{"compound": "tetragonal VCoRh", "space_group": "I4mm, no. 107", "method": "r2SCAN", "magnetization M [μ_B/atom]": 0.34}
{"compound": "BaHgTe2", "space_group": "I4/mcm", "method": "HSE06", "magnetization M [μ_B/atom]": 0.00}
{"compound": "monoclinic Mg₂Mn₃Si₅N₁₀", "space_group": "Cm, no. 8", "method": "r2SCAN", "magnetization M [μ_B/atom]": 0.00}
{"compound": "rhombohedral NaEuO₂", "space_group": "R3̄m, no. 166", "method": "r2SCAN", "remark": "the magnetic order is undecided", "magnetization M [μ_B/atom]": 1.50}
{"compound": "tetragonal AgHg₂GaTe₄", "space_group": "P4̄m2, no. 115", "method": "r2SCAN", "magnetization M [μ_B/atom]": 0.00}
{"compound": "rhombohedral BaCoSiO₄", "space_group": "R3, no. 146", "method": "r²SCAN+U", "magnetization M [μ_B/atom]": 0.00}
{"compound": "CaIr4B4", "space_group": "P42/n", "method": "r2SCAN", "magnetization M [μ_B/atom]": 0.00}
{"compound": "GdMg4CuAg4", "space_group": "P4/m", "method": "r2SCAN", "magnetization M [μ_B/atom]": 0.79}
{"compound": "Mg10Si2Sb2Te3", "space_group": "C2", "method": "PBE", "magnetization M [μ_B/atom]": 0.00}
{"compound": "CaHfF6", "space_group": "Fm-3m", "method": "r2SCAN", "magnetization M [μ_B/atom]": 0.00}
{"compound": "monoclinic NbTeI₃", "space_group": "P2/c, no. 13", "method": "r²SCAN+rVV10", "magnetization M [μ_B/atom]": 0.00}
{"compound": "LuNiSn", "space_group": "P-62m", "method": "PBE", "magnetization M [μ_B/atom]": 0.00}
{"compound": "cubic Cs₂WSe₄", "space_group": "Fd3̄m, no. 227", "method": "r2SCAN", "magnetization M [μ_B/atom]": 0.00}
{"compound": "rhombohedral La₂MnCo₃", "space_group": "R3̄m, no. 166", "method": "PBE", "magnetization M [μ_B/atom]": 0.63}
{"compound": "hexagonal Ca₂Sn", "space_group": "P6̄2m, no. 189", "method": "r2SCAN", "magnetization M [μ_B/atom]": 0.00}
{"compound": "orthorhombic LaAc₃Fe₄O₁₂", "space_group": "Pmc2₁, no. 26", "method": "r²SCAN+U", "magnetization M [μ_B/atom]": 0.00}